When TaSnS$_4$ (space group #12) is calculated with rVV10, the average volume per atom is 22.7 Å3/atom.